amorphous SiO2 with 4.1 OH per nm², tetrakis(dimethylamido)hafnium adsorbed on a full inhibitor layer of tris(dimethylamino)(methyl)silane (bound by SiMe(NMe2)3 + H* → SiC5H15N2* + C2H7N; 1.4 per nm²), 1.45 nm² cell, gas at 10 Pa
functional: transition-state theory on r2SCAN+rVV10
remark: not checked against measurements; one patch of a glass that a learned potential made; the slab has a lower form; with estimated vibrations
log10 θeq of the intact molecule at 250 °C, neglecting reactions: -7.0

clean (110) surface of tungsten, MoF6 adsorbed on a full inhibitor layer of pyridine (bound by pyridine → C5H4N* + ½ H2; 4.7 per nm²), less one molecule per cell,, 1.48 nm² cell, gas at 10 Pa
functional: transition-state theory on optB88-vdW//r2SCAN+rVV10
remark: not checked against measurements; it binds more strongly between the inhibitors; the adsorbed precursor is ionized, so this holds only at about one per cell; with estimated vibrations
log10 θeq of the intact molecule at 400 °C, neglecting reactions: 0.0

amorphous Si3N4 with 4.3 NH2 and 4.3 NH per nm², carrying the product of Mo(PhEt)2 → Mo(PhEt)* + PhEt, H2 adsorbed, 1.16 nm² cell, gas at 10 Pa
functional: transition-state theory on HSE06-D3(BJ)//r2SCAN+rVV10
remark: not checked against measurements; one patch of a glass that a learned potential made; the precursor's own reaction is doubtful; the slab has a lower form
log10 θeq of the intact molecule at 250 °C, neglecting reactions: -7.5

clean (111) surface of copper, MoO2Cl2 adsorbed on a full inhibitor layer of butanethiol (bound by BuSH → C4H9S* + ½ H2; 6.1 per nm²), 1.48 nm² cell, gas at 10 Pa
functional: transition-state theory on optB88-vdW//r2SCAN+rVV10
remark: not checked against measurements; with estimated vibrations
log10 θeq of the intact molecule at 400 °C, neglecting reactions: -8.5

clean (100)-oriented TiN surface, (benzene)(1,3-cyclohexadiene)ruthenium adsorbed on a full inhibitor layer of acetic acid (bound by AcOH → C2H3O2* + ½ H2; 5.6 per nm²), 1.78 nm² cell, gas at 10 Pa
functional: transition-state theory on r2SCAN+rVV10
remark: not checked against measurements; with estimated vibrations
log10 θeq of the intact molecule at 250 °C, neglecting reactions: -9.0

amorphous Al₂O₃ with 7.2×10¹⁴ OH/cm², dicarbonyl(methylcyclopentadienyl)(nitrosyl)molybdenum adsorbed on a full inhibitor layer of aniline (bound by aniline + OH* → C6H6N* + H2O; 4.5 per nm²), 1.11 nm² cell, gas at 10 Pa
functional: transition-state theory on rev-vdW-DF2//r2SCAN+rVV10
remark: not checked against measurements; one patch of a glass that a learned potential made; the slab has a lower form; with estimated vibrations
log10 θeq of the intact molecule at 250 °C, neglecting reactions: -9.8

bare Ru(0001), (benzene)(1,3-cyclohexadiene)ruthenium adsorbed on a full inhibitor layer of aniline (bound by aniline → C6H6N* + ½ H2; 1.9 per nm²), less one molecule per cell,, 1.57 nm² cell, gas at 10 Pa
functional: transition-state theory on rev-vdW-DF2//r2SCAN+rVV10
remark: not checked against measurements; with estimated vibrations
log10 θeq of the intact molecule at 250 °C, neglecting reactions: 0.0

amorphous HfO2 with 6.7 OH per nm², bis(cyclopentadienyl)ruthenium adsorbed, 1.19 nm² cell, gas at 10 Pa
functional: transition-state theory on r2SCAN+rVV10
remark: not checked against measurements; one patch of a glass that a learned potential made
log10 θeq of the intact molecule at 250 °C, neglecting reactions: -2.9